## In3Cu3NbTa in P4mm
GGA-PBEsol results
elastic constant C33: 169.9 GPa
elastic constant C44: 44.23 GPa
Poisson's ratio (Hill average): 0.324
longitudinal speed of sound in a polycrystal: 4.371 km/s
transverse speed of sound in a polycrystal: 2.229 km/s
elastic Debye temperature: 290.4 K

## Ni2CuSn in P63/mmc
GGA-PBEsol results
elastic constant C33: 272.9 GPa
elastic constant C44: 15.80 GPa
Poisson's ratio (Hill average): 0.392
longitudinal speed of sound in a polycrystal: 4.682 km/s
transverse speed of sound in a polycrystal: 1.973 km/s
elastic Debye temperature: 277.9 K

## InGa2B2Bi5 in R3m
GGA-PBEsol results
elastic constant C33: 97.06 GPa
elastic constant C44: 20.37 GPa
Poisson's ratio (Hill average): 0.313
longitudinal speed of sound in a polycrystal: 3.139 km/s
transverse speed of sound in a polycrystal: 1.637 km/s
elastic Debye temperature: 179.2 K

## VTiC in I4_1md
GGA-PBEsol results
elastic constant C33: 201.5 GPa
elastic constant C44: 129.2 GPa
Poisson's ratio (Hill average): 0.312
longitudinal speed of sound in a polycrystal: 7.339 km/s
transverse speed of sound in a polycrystal: 3.839 km/s
elastic Debye temperature: 563.5 K

## Bi3GaZr2 in P-4m2
GGA-PBEsol results
elastic constant C33: 165.0 GPa
elastic constant C44: 53.70 GPa
Poisson's ratio (Hill average): 0.231
longitudinal speed of sound in a polycrystal: 3.988 km/s
transverse speed of sound in a polycrystal: 2.360 km/s
elastic Debye temperature: 270.8 K

## NiCaGeSi2 in I4mm
GGA-PBEsol results
elastic constant C33: 175.0 GPa
elastic constant C44: 58.81 GPa
Poisson's ratio (Hill average): 0.284
longitudinal speed of sound in a polycrystal: 6.005 km/s
transverse speed of sound in a polycrystal: 3.298 km/s
elastic Debye temperature: 431.1 K

## NiMo2 in I4/mcm
HSE results
elastic constant C33: 442.7 GPa
elastic constant C44: 115.8 GPa
Poisson's ratio (Hill average): 0.316
longitudinal speed of sound in a polycrystal: 6.339 km/s
transverse speed of sound in a polycrystal: 3.285 km/s
elastic Debye temperature: 456.5 K

## Zn2Ag3La in P6/mmm
GGA-PBEsol results
elastic constant C33: 143.0 GPa
elastic constant C44: 39.63 GPa
Drude plasma energy (mean over directions): 4.652 eV
Drude plasma energy (in the basal plane): 3.655 eV
Drude plasma energy (along c): 6.180 eV
resistivity times mean free path, ρλ (mean over directions): 13.02 10⁻¹⁶ Ω m²